crystal	symmetry	functional	magnetic moment [μB per atom]
YURh6B2	Fm-3m, no. 225	DFT-PBE	0.1